crystal; system; method; remark; result
CH3OH* → CH3O* + H* on Ru(0001) already carrying 5.9 × 10¹⁴ CO/cm²; cell cross-section 1.02 nm^2; harmonic transition-state theory on rev-vdW-DF2; this method missed its lab check on clean surfaces' barriers; "decadic logarithm of the forward rate coefficient in s⁻¹ at 200 °C 4.9; decadic logarithm of the forward rate coefficient in s⁻¹ at 300 °C 6.3; decadic logarithm of the forward rate coefficient in s⁻¹ at 400 °C 7.3; base-10 logarithm of the per-site reverse rate constant in s⁻¹ at 300 °C and unit coverages 0.8"
reaction Al(CH3)2Cl* → Al(CH3)Cl* + CH3* on Al-terminated RuAl(100) precovered with 3.1 (Cp) per nm²; cell cross-section 1.61 nm^2; harmonic transition-state theory on r²SCAN+rVV10//rev-vdW-DF2; "the same calculation in rev-vdW-DF2 missed its lab check on clean surfaces' barriers; the saddle has no imaginary mode on a rigid slab; may be too fast, as any rise to the separated fragments isn't counted"; "decadic logarithm of the forward rate coefficient in s⁻¹ at 200 °C -5.2; decadic logarithm of the forward rate coefficient in s⁻¹ at 300 °C -2.4; decadic logarithm of the forward rate coefficient in s⁻¹ at 400 °C -0.3"
the reaction CH3CCH2* → CH3CCH* + H* on Ni/Si-terminated NiSi(010) (axes b < a < c); -; harmonic transition-state theory on optB88-vdW//rev-vdW-DF2; the same calculation in rev-vdW-DF2 missed its lab check on barriers; "decadic logarithm of the forward rate coefficient in s⁻¹ at 200 °C 6.8; decadic logarithm of the forward rate coefficient in s⁻¹ at 300 °C 7.9; decadic logarithm of the forward rate coefficient in s⁻¹ at 400 °C 8.7; base-10 logarithm of the per-site reverse rate constant in s⁻¹ at 300 °C and unit coverages 5.2"
reaction TiCpCl3* + Si* → TiCpCl2* + SiCl* on Si/Ti-terminated Ti5Si3(0001); -; harmonic transition-state theory on r²SCAN+rVV10//rev-vdW-DF2; "the same calculation in rev-vdW-DF2 missed its lab check on barriers; run without spin, with rev-vdW-DF2's change with spin added; the program warned about an electronic state"; "log10 of the forward reaction rate per site in s⁻¹ at unit coverages and 200 °C -4.4; log10 of the forward reaction rate per site in s⁻¹ at unit coverages and 300 °C -1.5; log10 of the forward reaction rate per site in s⁻¹ at unit coverages and 400 °C 0.5"
the reaction AlCpCl2* → AlCl2* + (Cp)* on Al/Ir-terminated IrAl(110); -; harmonic transition-state theory on rev-vdW-DF2; "this method missed its lab check on barriers; an adsorbate's ring lies on the surface, and has nearly left its metal"; "decadic logarithm of the forward rate coefficient in s⁻¹ at 200 °C 5.2; decadic logarithm of the forward rate coefficient in s⁻¹ at 300 °C 6.9; decadic logarithm of the forward rate coefficient in s⁻¹ at 400 °C 8.1"
bond-breaking step MoO2I2* → MoOI2* + O* on silicon-precovered molybdenum (321), 5.4 Si nm⁻²; cell cross-section 1.11 nm^2; harmonic transition-state theory on rev-vdW-DF2; "this method missed its lab check on clean surfaces' barriers; it may split as it lands; may be too fast, as any rise to the separated fragments isn't counted"; "decadic logarithm of the forward rate coefficient in s⁻¹ at 200 °C 9.2; decadic logarithm of the forward rate coefficient in s⁻¹ at 300 °C 9.8; decadic logarithm of the forward rate coefficient in s⁻¹ at 400 °C 10.3"
dissociation step IrCl(CO)3(ad) → IrCl(CO)2(ad) + CO(ad) on Ir(111) precovered with 5.8 × 10¹⁴ CO/cm²; cell cross-section 1.03 nm^2; harmonic transition-state theory on RPBE//rev-vdW-DF2; "the layer rearranges into a higher form than its reference, and a lower one may exist; may be too fast, as any rise to the separated fragments isn't counted"; "decadic logarithm of the forward rate coefficient in s⁻¹ at 200 °C 8.7; decadic logarithm of the forward rate coefficient in s⁻¹ at 300 °C 9.4; decadic logarithm of the forward rate coefficient in s⁻¹ at 400 °C 9.9; log10 of the reactive sticking coefficient at 300 °C, neglecting site blocking by the layer -10.6"
HN(CH3)2* dissociating to N(CH3)2* + H* on Al/Cu-terminated η2-CuAl(001) (b < c < a); -; harmonic transition-state theory on optB88-vdW//rev-vdW-DF2; the same calculation in rev-vdW-DF2 missed its lab check on barriers; "decadic logarithm of the forward rate coefficient in s⁻¹ at 200 °C 5.7; decadic logarithm of the forward rate coefficient in s⁻¹ at 300 °C 7.0; decadic logarithm of the forward rate coefficient in s⁻¹ at 400 °C 8.0; base-10 logarithm of the per-site reverse rate constant in s⁻¹ at 300 °C and unit coverages 5.0; log10 of the reactive sticking coefficient at 300 °C 0.0"
reaction CoCp(CO)2* → CoCp(CO)* + CO* on Co/Si-terminated CoSi(100) precovered with 15.4 H per nm²; cell cross-section 1.56 nm^2; harmonic transition-state theory on optB88-vdW//rev-vdW-DF2; "the same calculation in rev-vdW-DF2 missed its lab check on clean surfaces' barriers; the barrier may be too high, as the path starts above the reactants' lowest state; may be too fast, as any rise to the separated fragments isn't counted"; "decadic logarithm of the forward rate coefficient in s⁻¹ at 200 °C 4.8; decadic logarithm of the forward rate coefficient in s⁻¹ at 300 °C 6.1; decadic logarithm of the forward rate coefficient in s⁻¹ at 400 °C 7.1; log10 of the reactive sticking coefficient at 300 °C, neglecting site blocking by the layer -0.3"
reaction HfF4* + Si* → HfF3* + SiF* on Si-terminated HfSi(210) (axes b < c < a); -; harmonic transition-state theory on rev-vdW-DF2; "this method missed its lab check on barriers; the saddle is only one stage's, and another may be higher; the barrier may be too low, as DFT didn't follow the whole path; DFT didn't follow the whole path"; "log10 of the forward reaction rate per site in s⁻¹ at unit coverages and 200 °C 0.1; log10 of the forward reaction rate per site in s⁻¹ at unit coverages and 300 °C 2.4; log10 of the forward reaction rate per site in s⁻¹ at unit coverages and 400 °C 3.9; base-10 logarithm of the per-site reverse rate constant in s⁻¹ at 300 °C and unit coverages 11.0"
bond scission in Al(CH3)3* to give Al(CH3)2* and CH3* on Al-terminated Al3Ti(110) with a pre-existing Br adlayer of 8.6 atoms per nm²; cell cross-section 1.4 nm^2; harmonic transition-state theory on rev-vdW-DF2; "this method missed its lab check on clean surfaces' barriers; the surface itself rearranges; the layer rearranges into a lower form than its reference; an adsorbed state may be short-lived; it may split as it lands; the layer has a lower arrangement that the search missed; counts from the reactant's rearranged layer; the top may be too high, as its layer is in a higher form than the reactant's; may include a further rebuilding of the surface"; "decadic logarithm of the forward rate coefficient in s⁻¹ at 200 °C 2.5; decadic logarithm of the forward rate coefficient in s⁻¹ at 300 °C 3.8; decadic logarithm of the forward rate coefficient in s⁻¹ at 400 °C 4.8"
decomposition of RuF5* to RuF4* + F* on Ru/Si-terminated RuSi(110) in the CsCl structure type, preloaded with 10.3 F/nm²; cell cross-section 0.97 nm^2; harmonic transition-state theory on r²SCAN+rVV10//rev-vdW-DF2; "the same calculation in rev-vdW-DF2 missed its lab check on clean surfaces' barriers; the surface itself rearranges; the layer rearranges into a lower form than its reference; an adsorbed state may be short-lived; the layer has a lower arrangement that the search missed; counts from the reactant's rearranged layer; the top may be too high, as its layer is in a higher form than the reactant's; the search may have missed a lower arrangement of the layer; may include a further rebuilding of the surface; the layer is metastable; no saddle was found on the path; may be too fast, as any rise to the separated fragments isn't counted"; "decadic logarithm of the forward rate coefficient in s⁻¹ at 200 °C 9.9; decadic logarithm of the forward rate coefficient in s⁻¹ at 300 °C 10.6; decadic logarithm of the forward rate coefficient in s⁻¹ at 400 °C 11.2"
reaction HiPr-amd* → iPr-amd* + H* on Al-terminated Ni2Al3(10-11); HiPr-amd: N,N'-diisopropylacetamidine, iPr-amd: N,N'-diisopropylacetamidinate; harmonic transition-state theory on rev-vdW-DF2; this method missed its lab check on barriers; "decadic logarithm of the forward rate coefficient in s⁻¹ at 200 °C 5.3; decadic logarithm of the forward rate coefficient in s⁻¹ at 300 °C 6.8; decadic logarithm of the forward rate coefficient in s⁻¹ at 400 °C 7.8; base-10 logarithm of the per-site reverse rate constant in s⁻¹ at 300 °C and unit coverages -1.1; log10 of the reactive sticking coefficient at 300 °C 0.0"
reaction Cu(P(CH3)3)(acac)* → Cu(acac)* + P(CH3)3* on Al-terminated θ-CuAl2(001) precovered with 5.5 C2H5 per nm²; 1.83 nm² cell, acac: acetylacetonate; harmonic transition-state theory on optB88-vdW//rev-vdW-DF2; "the same calculation in rev-vdW-DF2 missed its lab check on clean surfaces' barriers; the surface itself rearranges; an adsorbed state may be short-lived; it may split as it lands; the layer rearranges into a higher form than its reference, and a lower one may exist; a lower path, on which other bonds change too, may exist; may be too fast, as any rise to the separated fragments isn't counted"; "decadic logarithm of the forward rate coefficient in s⁻¹ at 200 °C 1.8; decadic logarithm of the forward rate coefficient in s⁻¹ at 300 °C 3.0; decadic logarithm of the forward rate coefficient in s⁻¹ at 400 °C 3.9"
CHCHCCHCCH(ads) → CHCCHCCHC(ads) + H(ads) on the Rh(100) surface; -; harmonic transition-state theory on optB88-vdW//rev-vdW-DF2; the same calculation in rev-vdW-DF2 missed its lab check on barriers; "decadic logarithm of the forward rate coefficient in s⁻¹ at 200 °C 6.2; decadic logarithm of the forward rate coefficient in s⁻¹ at 300 °C 7.5; decadic logarithm of the forward rate coefficient in s⁻¹ at 400 °C 8.3; base-10 logarithm of the per-site reverse rate constant in s⁻¹ at 300 °C and unit coverages 7.2"
elementary step SiH3CH3* + * → SiH2CH3* + H* on Mo5Si3(110) with Si termination; -; harmonic transition-state theory on RPBE//rev-vdW-DF2; "the barrier may be too low, as DFT didn't follow the whole path; it probably has a faster way to split"; "decadic logarithm of the forward rate coefficient in s⁻¹ at 200 °C 12.8; decadic logarithm of the forward rate coefficient in s⁻¹ at 300 °C 12.8; decadic logarithm of the forward rate coefficient in s⁻¹ at 400 °C 12.8; base-10 logarithm of the per-site reverse rate constant in s⁻¹ at 300 °C and unit coverages 6.7; log10 of the reactive sticking coefficient at 300 °C -0.2"
Rh(CH2CHCH2)(CO)2* → Rh(CH2CHCH2)(CO)* + CO* step on a mixed Al/Rh-terminated RhAl(110) slab carrying 2.0 co-adsorbed CH3CH(CH2)CH3 per nm²; cell cross-section 1.01 nm^2; harmonic transition-state theory on optB88-vdW//rev-vdW-DF2; "the same calculation in rev-vdW-DF2 missed its lab check on clean surfaces' barriers; the layer rearranges into a higher form than its reference, and a lower one may exist; may be too fast, as any rise to the separated fragments isn't counted"; "decadic logarithm of the forward rate coefficient in s⁻¹ at 200 °C 10.7; decadic logarithm of the forward rate coefficient in s⁻¹ at 300 °C 11.2; decadic logarithm of the forward rate coefficient in s⁻¹ at 400 °C 11.6; log10 of the reactive sticking coefficient at 300 °C, neglecting site blocking by the layer 0.0"
the reaction Hf(cyclo[CCHCHCHCH])(N(CH3)2)3* → Hf(N(CH3)2)3* + cyclo[CCHCHCHCH]* on Hf/N-terminated HfN(100); -; harmonic transition-state theory on optB88-vdW//rev-vdW-DF2; "the same calculation in rev-vdW-DF2 missed its lab check on barriers; an adsorbate's ring lies on the surface, and has nearly left its metal; no saddle was found on the path"; "decadic logarithm of the forward rate coefficient in s⁻¹ at 200 °C 7.0; decadic logarithm of the forward rate coefficient in s⁻¹ at 300 °C 8.2; decadic logarithm of the forward rate coefficient in s⁻¹ at 400 °C 9.1"
the reaction AlF* → Al* + F* on Al-terminated NiAl(100); -; harmonic transition-state theory on r²SCAN+rVV10//rev-vdW-DF2; the same calculation in rev-vdW-DF2 missed its lab check on barriers; "decadic logarithm of the forward rate coefficient in s⁻¹ at 200 °C 5.7; decadic logarithm of the forward rate coefficient in s⁻¹ at 300 °C 6.8; decadic logarithm of the forward rate coefficient in s⁻¹ at 400 °C 7.6; base-10 logarithm of the per-site reverse rate constant in s⁻¹ at 300 °C and unit coverages 3.7; log10 of the reactive sticking coefficient at 300 °C 0.0"
the reaction Ti(CH3)(Cp)* → Ti(CH3)* + (Cp)* on Si/Ti-terminated C54-TiSi2(131) (axes a < b < c); -; harmonic transition-state theory on r²SCAN+rVV10//rev-vdW-DF2; "the same calculation in rev-vdW-DF2 missed its lab check on barriers; the saddle has no imaginary mode on a rigid slab; the surface itself rearranges; the barrier may be too low, as DFT didn't follow the whole path; a much lower path may exist; DFT didn't follow the whole path"; "decadic logarithm of the forward rate coefficient in s⁻¹ at 200 °C -6.8; decadic logarithm of the forward rate coefficient in s⁻¹ at 300 °C -3.4; decadic logarithm of the forward rate coefficient in s⁻¹ at 400 °C -1.0; base-10 logarithm of the per-site reverse rate constant in s⁻¹ at 300 °C and unit coverages 4.7"
the reaction CH3N(CH)CH2CH(CH3)O* + O* → CH3N(C)CH2CH(CH3)O* + OH* on Ni(111); -; harmonic transition-state theory on r²SCAN+rVV10//rev-vdW-DF2; "the same calculation in rev-vdW-DF2 missed its lab check on barriers; only an estimate, as no saddle converged"; "log10 of the forward reaction rate per site in s⁻¹ at unit coverages and 200 °C 7.2; log10 of the forward reaction rate per site in s⁻¹ at unit coverages and 300 °C 8.4; log10 of the forward reaction rate per site in s⁻¹ at unit coverages and 400 °C 9.2; base-10 logarithm of the per-site reverse rate constant in s⁻¹ at 300 °C and unit coverages 2.3"
reaction Ni(CH2CHCH2)2* → Ni(CH2CHCH2)(CH2CCH2)* + H* on Ni-terminated δ-Ni2Si(100) (axes b < a < c) precovered with 6.7 CH3 per nm²; cell cross-section 1.05 nm^2; harmonic transition-state theory on r²SCAN+rVV10//rev-vdW-DF2; "the same calculation in rev-vdW-DF2 missed its lab check on clean surfaces' barriers; the layer rearranges into a higher form than its reference, and a lower one may exist; may be too fast, as any rise to the separated fragments isn't counted"; "decadic logarithm of the forward rate coefficient in s⁻¹ at 200 °C 2.2; decadic logarithm of the forward rate coefficient in s⁻¹ at 300 °C 3.9; decadic logarithm of the forward rate coefficient in s⁻¹ at 400 °C 5.2; log10 of the reactive sticking coefficient at 300 °C, neglecting site blocking by the layer -8.2"
bond scission in SiH3N(CH3)2* giving N(CH3)2* and SiH3* on the Si-terminated (110) facet of Mo3Si bearing 8.9 Si adatoms per nm²; cell cross-section 1.35 nm^2; harmonic transition-state theory on optB88-vdW//rev-vdW-DF2; "the same calculation in rev-vdW-DF2 missed its lab check on clean surfaces' barriers; may be too fast, as any rise to the separated fragments isn't counted"; "decadic logarithm of the forward rate coefficient in s⁻¹ at 200 °C 11.0; decadic logarithm of the forward rate coefficient in s⁻¹ at 300 °C 11.3; decadic logarithm of the forward rate coefficient in s⁻¹ at 400 °C 11.5; log10 of the reactive sticking coefficient at 300 °C -0.1"
decomposition of SiClI3* into SiI3* and Cl* over the Mo/Si-terminated (110) facet of MoSi2 in its tetragonal phase; -; harmonic transition-state theory on optB88-vdW//rev-vdW-DF2; the same calculation in rev-vdW-DF2 missed its lab check on barriers; "decadic logarithm of the forward rate coefficient in s⁻¹ at 200 °C 7.1; decadic logarithm of the forward rate coefficient in s⁻¹ at 300 °C 8.0; decadic logarithm of the forward rate coefficient in s⁻¹ at 400 °C 8.7; base-10 logarithm of the per-site reverse rate constant in s⁻¹ at 300 °C and unit coverages 3.3; log10 of the reactive sticking coefficient at 300 °C 0.0"
reaction Al(Cp)* → Al* + (Cp)* on Al-terminated D023-ZrAl3(110); -; harmonic transition-state theory on optB88-vdW//rev-vdW-DF2; the same calculation in rev-vdW-DF2 missed its lab check on barriers; "decadic logarithm of the forward rate coefficient in s⁻¹ at 200 °C 6.6; decadic logarithm of the forward rate coefficient in s⁻¹ at 300 °C 7.6; decadic logarithm of the forward rate coefficient in s⁻¹ at 400 °C 8.4; base-10 logarithm of the per-site reverse rate constant in s⁻¹ at 300 °C and unit coverages 6.8; log10 of the reactive sticking coefficient at 300 °C 0.0"
SiN(CH3)2(ads) → N(CH3)2(ads) + Si(ads) on CoSi2(110) (Co/Si termination); -; harmonic transition-state theory on r²SCAN+rVV10//rev-vdW-DF2; the same calculation in rev-vdW-DF2 missed its lab check on barriers; "decadic logarithm of the forward rate coefficient in s⁻¹ at 200 °C -0.9; decadic logarithm of the forward rate coefficient in s⁻¹ at 300 °C 1.3; decadic logarithm of the forward rate coefficient in s⁻¹ at 400 °C 2.8; base-10 logarithm of the per-site reverse rate constant in s⁻¹ at 300 °C and unit coverages 3.7"
Ta(CH3)3(NH3)Cl2(ads) → Ta(CH3)3Cl2(ads) + NH3(ads) on ε-TaN(10-11) (N termination); -; harmonic transition-state theory on rev-vdW-DF2; this method missed its lab check on barriers; "decadic logarithm of the forward rate coefficient in s⁻¹ at 200 °C 9.4; decadic logarithm of the forward rate coefficient in s⁻¹ at 300 °C 10.4; decadic logarithm of the forward rate coefficient in s⁻¹ at 400 °C 11.1; base-10 logarithm of the per-site reverse rate constant in s⁻¹ at 300 °C and unit coverages -0.5"
reaction Ir(C2H4)2(Cp)* → Ir(C2H4)2* + (Cp)* on Si-terminated IrSi(011) (axes b < a < c); -; harmonic transition-state theory on rev-vdW-DF2; "this method missed its lab check on barriers; the barrier may be far too high, as the path may not begin at the reactant's lowest pose; DFT didn't follow the whole path"; "decadic logarithm of the forward rate coefficient in s⁻¹ at 200 °C 5.2; decadic logarithm of the forward rate coefficient in s⁻¹ at 300 °C 6.8; decadic logarithm of the forward rate coefficient in s⁻¹ at 400 °C 7.9; base-10 logarithm of the per-site reverse rate constant in s⁻¹ at 300 °C and unit coverages -5.9; log10 of the reactive sticking coefficient at 300 °C 0.0"
bond scission in AlH(CH3)2* to give AlH(CH3)* and CH3* on Al-terminated Al3Ta(110) with a pre-existing I adlayer of 5.7 atoms per nm²; cell cross-section 1.4 nm^2; harmonic transition-state theory on optB88-vdW//rev-vdW-DF2; "the same calculation in rev-vdW-DF2 missed its lab check on clean surfaces' barriers; an adsorbed state may be short-lived; the layer rearranges into a higher form than its reference, and a lower one may exist; only an estimate, as no saddle converged; further bonds break past the saddle"; "decadic logarithm of the forward rate coefficient in s⁻¹ at 200 °C 6.1; decadic logarithm of the forward rate coefficient in s⁻¹ at 300 °C 6.9; decadic logarithm of the forward rate coefficient in s⁻¹ at 400 °C 7.5"
cyclo[CCH(O)CHCHCH]* + O* → cyclo[C(O)CCHCHCH]* + OH* on Cu(111); -; harmonic transition-state theory on r²SCAN+rVV10//rev-vdW-DF2; the same calculation in rev-vdW-DF2 missed its lab check on barriers; "log10 of the forward reaction rate per site in s⁻¹ at unit coverages and 200 °C 7.1; log10 of the forward reaction rate per site in s⁻¹ at unit coverages and 300 °C 8.2; log10 of the forward reaction rate per site in s⁻¹ at unit coverages and 400 °C 9.0; base-10 logarithm of the per-site reverse rate constant in s⁻¹ at 300 °C and unit coverages -0.8"
CCHCHO* + O* → CCHCO* + OH* on Pt(111); -; harmonic transition-state theory on rev-vdW-DF2; this method missed its lab check on barriers; "log10 of the forward reaction rate per site in s⁻¹ at unit coverages and 200 °C 0.2; log10 of the forward reaction rate per site in s⁻¹ at unit coverages and 300 °C 2.6; log10 of the forward reaction rate per site in s⁻¹ at unit coverages and 400 °C 4.2; base-10 logarithm of the per-site reverse rate constant in s⁻¹ at 300 °C and unit coverages -0.9"
reaction Co(acac)2* → Co(CH3C(O)CHC(CH2)O)(acac)* + H* on Al/Co-terminated CoAl(110); acac: acetylacetonate; harmonic transition-state theory on RPBE//rev-vdW-DF2; "the program warned about an electronic state; the reactant is unbound in this method, so this means little"; "decadic logarithm of the forward rate coefficient in s⁻¹ at 200 °C 7.8; decadic logarithm of the forward rate coefficient in s⁻¹ at 300 °C 8.7; decadic logarithm of the forward rate coefficient in s⁻¹ at 400 °C 9.4"